DFT results

Within rev-vdW-DF2, the (100) surface of CaPt2GaSi [P4/nmm] (8.3 Å film) is found to have an E_vac − EF of 4.05 eV.
Within vdW-DF2, a (010)-oriented In2Ga3N3As2 surface [Cm, No. 8] (thickness t = 7.2 Å) is found to have an electron affinity of 4.71 eV.
ordered In0.5Ga0.5As [P4/mmm, No. 123] was studied in HSE06, where its atomic volume equals 21.1 Å³ per atom.
Within SevenNet-0 (machine-learned potential), the point defect Ti_i^{0} in Ti3GaC [Cmmm, No. 65] (30 atoms per supercell, pure elements as reference) is found to have a formation energy of 1.35 eV.